Computed values

PET-OMat-S (machine-learned potential) run on Rh3Ga2Al in P4/mmm finished: atomic volume = 13.8 A^3/atom